Computed values

Rb₂LaAgI₆ (space group P3̄m1, No. 164) by vdW-DF3-opt1 => directional harmonic mean hole mass ⟨1/m_h*⟩⁻¹ 0.947 m₀
SnGeSe₄ (space group P4̄2c, No. 112) by WC (remark: doubtful: the gap is so narrow that the bands may be inverted) => directional harmonic mean hole mass ⟨1/m_h*⟩⁻¹ 0.211 m₀
Be₂Zn₂Se₃Te (space group R3m, No. 160) by DFT (PBEsol) => directional harmonic mean hole mass ⟨1/m_h*⟩⁻¹ 0.287 m₀, shear modulus (VRH average) 33.43 GPa, aggregate Young's modulus Y (VRH) 85.62 GPa, C11 111.3 GPa, C12 40.04 GPa
Ag₃Al₂GaSe₆ (space group P31m, No. 157) by rev-vdW-DF2 => directional harmonic mean hole mass ⟨1/m_h*⟩⁻¹ 0.476 m₀, ΔE_mix vs. P3m1 AgAlSe₂ and P3m1 AgGaSe₂ 1.311 meV atom⁻¹
half-Heusler NbIrGe by DFT (PBEsol) (remark: doubtful) => directional harmonic mean hole mass ⟨1/m_h*⟩⁻¹ 0.665 m₀
Sn₂PdTeS₄Se (space group P1, No. 1) by HLE17 => directional harmonic mean hole mass ⟨1/m_h*⟩⁻¹ 0.574 m₀
GeBi4STe6 (space group P-3m1) by DFT (LDA) => directional harmonic mean hole mass ⟨1/m_h*⟩⁻¹ 0.182 m₀
Li3VSe4 (space group P-43m) by DFT (r2SCAN) => directional harmonic mean hole mass ⟨1/m_h*⟩⁻¹ 1.510 m₀
Ca₂AuN (space group R3m, No. 160) by optB88-vdW => directional harmonic mean hole mass ⟨1/m_h*⟩⁻¹ 3.129 m₀
SrHfSe₃ (space group P1̄, No. 2) by DFT (r2SCAN) (remark: doubtful) => directional harmonic mean hole mass ⟨1/m_h*⟩⁻¹ 0.511 m₀
Be₃Zn₃Se₅Te (space group P3m1, No. 156) by r2SCAN-L => directional harmonic mean hole mass ⟨1/m_h*⟩⁻¹ 0.354 m₀
Rb2MgI2Cl2 (space group I4/mmm) by DFT (PBEsol) => directional harmonic mean hole mass ⟨1/m_h*⟩⁻¹ 0.958 m₀, shear modulus (VRH average) 6.42 GPa, aggregate Young's modulus Y (VRH) 16.88 GPa, C11 27.27 GPa, C12 3.39 GPa, C13 10.68 GPa